HISS predicts that complex of one oxygen vacancy and 2 fluorine atoms near the a-HfO2/a-InGa3Zn2O8 interface (1.0 Å into the a-HfO2 from interface 1) (remark: one site in one model; one charge is only metastable; the glass itself may hold the carrier; the same calculation in HSE06 missed its lab check) has a thermodynamic charge-state transition energy (+1/0) measured from the valence band top of amorphous InGa3Zn2O8 of 0.48 eV. HSE06 predicts that oxygen interstitial near the heterointerface of an amorphous Al2O3 film on amorphous InGa3Zn2O8 (1.6 Å from interface 2 in a-InGa3Zn2O8, bonded to 1 O for q = +2 and to 2 Ga + 1 Zn for q = -2) (remark: one site in one model; a metastable level; includes a wider rearrangement of the stack; this method missed its lab check) has a thermodynamic charge-state transition energy (-1/-2) measured from the valence band top of amorphous InGa3Zn2O8 of 1.26 eV, a CTL (-1/-2) depth below the a-InGa3Zn2O8 CBM of 1.60 eV, a thermodynamic charge-state transition energy (-1/-2) measured from the valence band top of amorphous Al2O3 of 0.87 eV and a CTL (-1/-2) depth below the a-Al2O3 CBM of 4.57 eV.